* Co3Ge2 (space group P-6m2): SevenNet-l3i5 (machine-learned potential) atomic volume 13.0 A^3/atom
* tetragonal SrHfO3 (space group I4/mcm): MACE-MPA-0 (machine-learned potential) atomic volume 13.9 A^3/atom
* ZrPtGe2 (space group Pmn21): DFT-PBEsol atomic volume 17.4 A^3/atom
* YSc2In2N5 (space group C2/m): SevenNet-l3i5+D3(BJ) (machine-learned potential) atomic volume 12.5 A^3/atom